Calculated properties

SmIO5 (space group C2/c, No. 15) | BSE on r2SCAN | linear dichroism in O K-edge XAS: 5.68 Mb | BSE depth of the lowest-energy O K-edge XAS peak below the CBM: 1.6 eV
SnDyO3Cl (space group C2/m, No. 12) | BSE on r2SCAN | linear dichroism in O K-edge XAS: 3.13 Mb | BSE depth of the lowest-energy O K-edge XAS peak below the CBM: 0.2 eV